Simulation summary

H-containing P_Si complex near the interface of HfO2/SiO2 on Si0.75Ge0.25(001) coherently strained to Si (7.3 Å below interface 1 on the Si0.75Ge0.25 side, top SiO2/Si0.75Ge0.25(001) interface) was studied in HISS (remark: one site in one model; a metastable level in HSE06; the passivant doesn't stay bonded at the defect; its depth differs with its charge; the same calculation in HSE06 missed its lab check), where its transition level above valence band of Si0.75Ge0.25 (+1/0) equals 0.15 eV.
a vacant O site near the interface of SiO2 on the (110) surface of Si0.75Ge0.25 strained to Si (at a depth of 2.6 Å in amorphous SiO2 from interface 2, 2-fold coordinated by Si) was studied in HISS (remark: one site in one model; a metastable level in HSE06; the carrier is trapped on other atoms nearby; its rebonding leaves an atom further out short of a bond; the same calculation in HSE06 missed its lab check), where its transition level above valence band of Si0.75Ge0.25 (+2/+1) equals 0.05 eV.
Within TASK, In on Si's site with added H near the interface of pseudomorphic Si0.75Ge0.25 on Si(001) (within Si0.75Ge0.25, 3.4 Å from interface no. 1) (remark: one site in one model; one charge is only metastable; the passivant doesn't stay bonded at the defect; the same calculation in HSE06 missed its lab check) is found to have a transition level above valence band of Si0.75Ge0.25 (0/-2) of 1.14 eV.